Calculated properties

We ran r2SCAN meta-GGA on B at the (221)[1-10] Σ9 STGB of fcc Rh (1.15 at/nm² of solute) (remark: this method missed its lab check) and found that its segregation energy at the most stable site, relative to the most stable site in bulk Rh (negative = bound) is -1.08 eV.